Relaxed structures from a DFT study of the reaction Cu(P(CH3)3)(Cp)* → Cu(Cp)* + P(CH3)3* on Al-terminated θ-CuAl2(001) precovered with 6.0 C2H5 per nm²

They can include metastable forms and reference structures, such as a clean host or a free molecule. Learned potentials proposed many of the starting structures, and made any amorphous part.

A slab (Al80C22Cu30H55), relaxed in rev-vdW-DF2 with the first 60 atoms held:
187
Lattice="13.5152 0 0 0 13.5152 0 0 0 27.5" pbc="T T F"
Al 2.275 0.068 6
Al 5.474 0.428 6
Al 13.447 2.275 6
Al 3.131 2.635 6
Al 7.681 2.771 6
Al 10.88 3.131 6
Al 5.338 4.978 6
Al 8.537 5.338 6
Al 13.087 5.474 6
Al 2.771 5.834 6
Al 10.744 7.681 6
Al 0.428 8.041 6
Al 4.978 8.177 6
Al 8.177 8.537 6
Al 2.635 10.384 6
Al 5.834 10.744 6
Al 10.384 10.88 6
Al 0.068 11.24 6
Al 8.041 13.087 6
Al 11.24 13.447 6
Cu 0 0 7.218
Cu 9.461 1.352 7.218
Cu 5.406 2.703 7.218
Cu 1.352 4.055 7.218
Cu 10.812 5.406 7.218
Cu 6.758 6.758 7.218
Cu 2.703 8.109 7.218
Cu 12.164 9.461 7.218
Cu 8.109 10.812 7.218
Cu 4.055 12.164 7.218
Al 3.987 0.924 8.435
Al 7.186 1.284 8.435
Al 11.736 1.419 8.435
Al 1.419 1.779 8.435
Al 9.393 3.627 8.435
Al 12.591 3.987 8.435
Al 3.627 4.122 8.435
Al 6.826 4.482 8.435
Al 1.284 6.33 8.435
Al 4.482 6.69 8.435
Al 9.033 6.826 8.435
Al 12.232 7.186 8.435
Al 6.69 9.033 8.435
Al 9.889 9.393 8.435
Al 0.924 9.529 8.435
Al 4.122 9.889 8.435
Al 12.096 11.736 8.435
Al 1.779 12.096 8.435
Al 6.33 12.232 8.435
Al 9.529 12.591 8.435
Cu 0 0 9.653
Cu 9.461 1.352 9.653
Cu 5.406 2.703 9.653
Cu 1.352 4.055 9.653
Cu 10.812 5.406 9.653
Cu 6.758 6.758 9.653
Cu 2.703 8.109 9.653
Cu 12.164 9.461 9.653
Cu 8.109 10.812 9.653
Cu 4.055 12.164 9.653
Al 11.192 13.366 10.74
Al 2.319 0.101 10.779
Al 5.501 0.413 10.81
Al 13.398 2.292 10.777
Al 3.149 2.631 10.773
Al 7.692 2.776 10.785
Al 8.523 5.345 10.797
Al 13.077 5.553 10.785
Al 4.961 8.173 10.823
Al 8.26 8.491 10.827
Al 2.587 10.425 10.807
Al 10.82 3.135 10.866
Al 5.297 4.952 10.886
Al 2.812 5.84 10.876
Al 0.416 8.117 10.884
Al 5.88 10.8 10.875
Al 10.365 10.777 10.875
Al 0.061 11.217 10.856
Al 8.071 13.062 10.857
Al 10.767 7.644 11.036
Cu 0.018 0.01 12.067
Cu 9.449 1.358 12.117
Cu 5.403 2.634 12.113
Cu 1.383 4.036 12.099
Cu 10.757 5.351 12.135
Cu 6.68 6.718 12.135
Cu 4.106 12.243 12.143
Cu 2.652 8.175 12.157
Cu 8.148 10.869 12.19
Cu 12.13 9.409 12.251
Al 11.927 11.87 12.94
Al 7.132 1.039 12.993
Al 11.766 1.411 13.021
Al 1.643 1.661 12.956
Al 12.603 3.887 13.007
Al 7.008 4.303 12.967
Al 1.127 6.323 12.953
Al 6.702 9.053 12.995
Al 4.194 9.945 12.965
Al 1.78 12.08 13.019
Al 3.505 3.672 13.316
Al 8.809 6.301 13.385
Al 9.63 3.476 13.528
Al 12.073 6.965 13.52
Al 4.336 0.825 13.611
Al 4.652 7.299 13.551
Al 10.001 10.006 13.576
Al 6.243 11.955 13.602
Al 9.391 12.826 13.561
Al 0.642 8.944 13.673
C 1.612 11.929 14.997
C 3.976 4.004 15.214
H 2.915 6.564 15.188
H 3.692 11.343 15.238
H 4.535 4.948 15.286
C 8.707 6.679 15.346
H 3.319 8.255 15.298
H 7.584 10.865 15.317
H 0.608 11.59 15.291
H 1.652 13.003 15.268
H 4.727 3.216 15.373
H 13.158 4.535 15.403
H 10.959 5.678 15.391
C 11.851 6.307 15.445
C 3.766 7.249 15.369
H 11.526 0.69 15.541
C 9.739 3.223 15.528
H 6.887 7.89 15.53
H 10.998 8.852 15.532
C 10.361 9.75 15.541
C 6.643 11.407 15.515
C 4.354 0.631 15.634
H 6.612 6.148 15.635
H 9.401 7.481 15.614
C 9.566 13.179 15.55
H 10.29 2.29 15.705
H 7.715 2.412 15.682
H 13.306 7.952 15.671
C 0.534 8.758 15.7
H 2.541 10.075 15.661
H 11.075 10.576 15.684
C 2.712 11.158 15.704
H 8.954 0.549 15.786
H 9.108 5.771 15.819
H 4.206 13.067 15.772
C 7.322 6.946 15.905
H 11.623 12.484 15.906
H 3.407 1.095 15.965
H 10.351 4.012 15.993
C 12.998 5.458 15.995
H 0.446 5.993 16.001
H 1.467 8.254 15.998
H 5.286 9.746 16.004
H 6.955 12.341 16.008
H 2.236 3.035 16.131
H 9.105 12.344 16.09
C 10.996 13.379 16.056
H 6.478 0.75 16.171
C 8.362 3.144 16.19
H 7.824 4.105 16.155
H 2.215 4.798 16.242
H 11.603 7.104 16.165
C 2.877 3.921 16.272
H 12.811 10.401 16.511
C 5.805 10.587 16.493
C 5.497 1.071 16.551
H 8.505 9.121 16.573
H 5.549 2.161 16.679
C 9.417 9.706 16.746
C 4.286 7.062 16.793
C 0.097 9.715 16.814
H 2.813 11.431 16.768
H 12.8 5.124 17.029
H 4.752 6.082 16.962
H 7.333 7.015 17.007
H 5.043 11.198 16.994
H 11.025 0.105 17.133
H 5.024 7.829 17.061
H 9.096 10.711 17.052
H 8.421 2.837 17.25
H 0.924 10.322 17.2
H 3.294 3.863 17.293
H 6.44 10.158 17.288
H 3.452 7.149 17.512
H 5.387 0.637 17.56
H 9.927 9.258 17.617
H 13.218 9.136 17.668
